## unsupported w-AlN(0001) film (P6_3mc, 6 cation layers), 2×2 cell, with 1 × (Cl⁻ added on the positive face and H⁺ added on the negative face) per 33 Å² cell, faces named by its polarization as cut
r2SCAN+rVV10 results
remark: not checked against measurements; the film left that phase as it relaxed, and what it became depends on the search
mean M–(μ_3-N) bond distance on the face with negative bound charge: 1.80 Å
mean Bader charge on N atoms coordinated to 3 cations on the negatively poled surface: -2.36 e
mean M–(μ_4-N) bond distance on the face with negative bound charge: 1.89 Å
mean Bader charge on N atoms coordinated to 4 cations on the negatively poled surface: -2.42 e
average cation–NH bond length for 3-fold coordinated NH on the negative polar surface: 1.89 Å
mean net charge from Bader analysis of NH with 3 cation neighbours on the polarisation's negative face: -1.63 e